- HfPbSc₂O₆ (space group #146): r2SCAN lattice constant a 5.549 Å, lattice constant c 14.65 Å
- CrSr₂O₃ (space group #71): PBEsol+DMFT largest lasting moment of a d shell in the paramagnet 3.825 μB, largest instantaneous moment of a d shell 3.901 μB
- AlNiScN(101) surface (space group #129), 9.4 Å film: PBEsol+DMFT largest lasting moment of a d shell in the paramagnet 0.184 μB, largest instantaneous moment of a d shell 0.969 μB, mass enhancement of the quasiparticles 1.205
- chalcopyrite AlCuSe₂ (space group #122), indium incorporated on the aluminum sublattice (InAl), 1 in 8: TASK calculated widest gap near the Fermi level 1.793 eV, calculated gap between filled and empty levels 1.793 eV [measured: undoped AlCuSe2 (I-42d): band gap = 2.6 eV]
- NiAs-type MgSe (space group P63/mmc): MS2 (remark: doubtful: it includes the strain energy of another functional's geometry) formation energy -1.35 eV per atom [measured: MgSe (phase not stated): formation enthalpy = -65.2 kcal/mol (298 K)]
- TaNb2Mo5C8 (space group Pm): HISS density of states within about 0.4 eV of the Fermi level 0.374 states/eV per atom
- ZnTi₄ (space group #139), neutral titanium-on-zinc antisite (TiZn), 25-atom cell, Ti-rich: PET-MAD-S 1.6 (machine-learned potential) (remark: doubtful: it relaxed to a cell whose proportions differ from the given one's by over 8%) formation energy 0.74 eV
- GaNiRhMn (space group #216): MACE-MPA-0 (machine-learned potential) formation energy -0.40 eV per atom